DFT results

At the r²SCAN level, L11 PdPt (remark: the magnetic order is undecided) shows a net spin moment of 0.4 Bohr magnetons per atom.
According to HSE, tetragonal Tb2PbTe in I4_1/amd (remark: 4f moments left out) has a net spin moment of 0.0 Bohr magnetons per atom.
At the r2SCAN+rVV10 level, tetragonal GaGe2Sb in I-42d shows a net spin moment of 0.0 Bohr magnetons per atom.
At the r²SCAN level, cubic BaSrSmSbO6 in F-43m (remark: 4f moments left out) shows a net spin moment of 0.0 Bohr magnetons per atom.
According to HSE, tetragonal yttrium oxytelluride (Y2O2Te) in I4/mmm has a net spin moment of 0.0 Bohr magnetons per atom.
According to r²SCAN, hexagonal GdCo3ZnB in P6/mmm has a net spin moment of 0.8 Bohr magnetons per atom.
According to r²SCAN, thortveitite-type YDS has a net spin moment of 0.0 Bohr magnetons per atom.
According to r²SCAN, monoclinic molybdenum oxide trifluoride (MoOF3) in P2_1/c (remark: the magnetic order is undecided) has a net spin moment of 0.2 Bohr magnetons per atom.